| Crystal | Space group | Functional | Remark | Magnetization M [μB per atom] |
|---|---|---|---|---|
| Sr2ScReO6 | Fm-3m | PBEsol | doubtful | 0.1 |